Compound	Space group	Case	Method	Remark	Result
PrCo12B6	R-3m	-	r2SCAN+DMFT at 600 K with a fixed double counting, paramagnetic, with an assumed rate for phonons	with mostly assumed scattering	electrical resistivity at 600 K from dynamical mean-field theory 72 micro-ohm cm
Sr4GaSi3	Pmm2	-	DFT (PBEsol)	-	net spin moment 0.00 μB/atom
S	Pnnm	(102) surface	r2SCAN+rVV10	-	surface energy γ 0.14 J/m²
Sc$_{3}$GeN	#127	-	DFT (PBEsol)	-	modulus of elasticity in shear 77 GPa; Young's modulus E 191 GPa